Calculated properties

Q: What does r2SCAN+rVV10 give for UPb₂K₂Se₆ [No. 12]?
A: The electron density of states mass is 31 m_e, the effective density of conduction states at 300 K is 4.3e+21 per cm³, the distance to the next conduction band is 0.21 eV, the hole mass is 1.0 m_e, the hole density of states mass is 3.2 m_e and the effective density of valence states at 300 K is 1.5e+20 per cm³.

Task: estimate the hybrid DFT (HSE06) result for PdSCl4 [C2/c].
Answer: theoretical band gap 1.32 eV

Q: What does r2SCAN+U+rVV10 give for MnNa₂I₂Br₂ [No. 65]?
A: The net magnetic moment is 0.00 μB/atom.

Task: estimate the DFT (r2SCAN) result for full-Heusler Fe2TaAl [Fm-3m].
Answer: mean Bader charge (Fe) -1.43 e, mean Bader charge (Ta) 0.99 e and mean Bader charge (Al) 1.87 e

Q: What does DFT (r2SCAN) give for Zn₁₅Cu₂Zr₂ [No. 166]?
A: The interband ε2 (0.5 eV) is 80, the interband ε2 (0.75 eV) is 60, the interband ε2 (1 eV) is 35, the interband ε2 (1.25 eV) is 25, the interband ε2 (1.5 eV) is 23 and the interband ε2 (2 eV) is 19.

Q: What does DFT (r2SCAN) give for Ta₂Ag₂O₇ [No. 227]?
A: The permittivity at 633 nm (ε1) is 1.2 and the permittivity at 633 nm (ε2) is 1.5.

Task: estimate the DFT (r2SCAN) result for Mg2ZrSn [P4/mmm].
Answer: bulk modulus 74 GPa

Task: estimate the r2SCAN+U+rVV10 result for Fe₂MnCl₈ [No. 12].
Answer: electron density of states mass 12 m_e, effective density of conduction states at 300 K 1e+21 per cm³, distance to the next conduction band of its spin 0.02 eV, hole density of states mass 18 m_e, effective density of valence states at 300 K 1.9e+21 per cm³ and distance to the next valence band of its spin 0.18 eV

Q: What does r2SCAN+rVV10 give for Ra3Nb2S7 [I4/mmm]?
A: The electrons per atom (filled shells, Nb 4d) is 4.0, the electrons per atom (filled shells, S 3p) is 4.9 and the band centre from the Fermi level (filled shells, S 3p) is -3.32 eV.

Q: What does DFT (r2SCAN) give for Ru₂CoMn₃As₃ [No. 38]?
A: The mean Bader charge (Mn) is 0.91 e, the mean Bader charge (Co) is -0.02 e, the mean Bader charge (Ru) is -0.36 e and the mean Bader charge (As) is -0.66 e.

Task: estimate the DFT (r2SCAN) result for Rh₃La₄ [No. 166].
Answer: electrons per atom (filled shells, La 5d) 2.1, band centre from the Fermi level (filled shells, La 5d) -2.24 eV, electrons per atom (filled shells, La 4f) 0.2, band centre from the Fermi level (filled shells, La 4f) -1.97 eV, electrons per atom (filled shells, Rh 4d) 8.3 and band centre from the Fermi level (filled shells, Rh 4d) -2.41 eV

Task: estimate the DFT (r2SCAN) result for RhCuAsO₆ [No. 163].
Answer: volume 10.0 Å³/atom

Task: estimate the DFT (r2SCAN) result for Ga₃Pt₁₂Nb [No. 123].
Answer: colour CIELAB (L*) 83, colour CIELAB (a*) -2, colour CIELAB (b*) 0.00 and colour CIELAB (C*) 2

Task: estimate the r2SCAN+rVV10 result for C12H11N3OS [P-1].
Answer: elastic constant (C11) 19.2 GPa, elastic constant (C12) 4.7 GPa, elastic constant (C13) 10.3 GPa, elastic constant (C22) 44.6 GPa, elastic constant (C23) 6.7 GPa and elastic constant (C33) 30.8 GPa

Q: What does DFT (r2SCAN) give for BaMg2PtAl [P4/mmm]?
A: The states at Fermi level with spin-orbit coupling is 0.22 per eV per atom.

Task: estimate the DFT (r2SCAN) result for ScZn2In [Ama2].
Answer: interband ε2 (3 eV) 15 and interband ε2 (5 eV) 9.3

Q: What does DFT (r2SCAN) give for BiAg₂LaO₂S₂ [No. 99]?
A: The volume is 18.4 Å³/atom.

Q: What does DFT (r2SCAN) give for MgHfCu2 [P4/mmm]?
A: The mean Bader basin volume (Mg) is 6.2 Å³, the mean Bader basin volume (Hf) is 14.9 Å³ and the mean Bader basin volume (Cu) is 21.9 Å³.

Task: estimate the DFT (r2SCAN) result for Ga₅Zn₂Sr₅ [No. 12].
Answer: volume 28.2 Å³/atom

Q: What does r2SCAN+U give for MnK₂P₂O₇ [No. 14]?
A: The theoretical band gap is 4.77 eV.

Task: estimate the r2SCAN+rVV10 result for C₈H₁₂N₂O₈Zn [No. 14].
Answer: energy above hull 201 meV/atom, cohesive energy 4.63 eV/atom and density 1.96 g/cm³

Q: What does r2SCAN with spin–orbit coupling give for AlCoY₂O₆ [No. 14]?
A: The r2SCAN gap with the coupling is 2.00 eV.

Q: What does DFT (r2SCAN) give for U2Mo3Si4 [P21/c]?
A: The mean Bader charge (U) is 1.23 e, the mean Bader charge (Mo) is 0.25 e and the mean Bader charge (Si) is -0.80 e.

Q: What does DFT (r2SCAN) give for Fe₄VMg [No. 216]?
A: The electrons per atom (filled shells, V 3d) is 3.9, the band centre from the Fermi level (filled shells, V 3d) is -2.01 eV, the electrons per atom (filled shells, Fe 3d) is 6.8 and the band centre from the Fermi level (filled shells, Fe 3d) is -2.62 eV.